First-principles data

Q: What does PBE give for SrFeZrTiO6 in F-43m, cubic?
A: The formation energy is -2.5 eV per atom.